With PBEsol on HSE06 geometries, we obtain for a Si dangling bond (backed by three Si, a centre of the Pb family) (charge +1; 2.6 Å into the Si from the interface; nearest its centre are Si at 0.0 Å, Si at 2.2 Å and Si at 2.3 Å) in a stack of Si(110)–SiO2 interface model 2 (remark: atoms' shifts narrowly missed their lab check; one small model of the interface) an initial-state Si 2p binding energy shift due to the defect, for a single atom 0.0 Å from the defect centre of 1.16 eV, an initial-state Si 2p binding energy shift due to the defect, for a single atom 2.2 Å from the defect centre of 0.67 eV, a defect-induced Si 2p core-level binding energy shift (initial-state approximation, mean of 2 atoms at 2.3 Å from the defect centre) of 0.50 eV, an initial-state Si 2p binding energy shift due to the defect, for a single atom 3.1 Å from the defect centre of 0.63 eV, an initial-state contribution to the defect-induced Si 2p binding-energy shift ΔEB of an individual atom 3.5 Å from the defect center (algebraically lower of 2 distinct shifts at that distance) of 0.31 eV and an initial-state Si 2p core-level shift (CLS) in binding energy due to the defect for a single atom at 3.5 Å from its centre (higher in value of 2 inequivalent sites there) of 0.40 eV.